1. orthorhombic Y2FeC4 (Ibam, #72): DFT (PBEsol) lattice constant a 7.407 Å, lattice constant b 9.538 Å, cell parameter along the c axis 4.975 Å